We ran r²SCAN on tetragonal LaMg₄Rh₂ (P4₂/mnm) and found that its mean atoms-in-molecules (AIM) basin volume for La is 23.1 Å^3, its mean atoms-in-molecules (AIM) basin volume for Mg is 8.3 Å^3 and its mean atoms-in-molecules (AIM) basin volume for Rh is 43.5 Å^3.

We ran r²SCAN on orthorhombic CrFeRh₂ (Pmmm) and found that its mean atoms-in-molecules (AIM) basin volume for Cr is 10.1 Å^3, its mean atoms-in-molecules (AIM) basin volume for Fe is 10.5 Å^3 and its mean atoms-in-molecules (AIM) basin volume for Rh is 16.2 Å^3.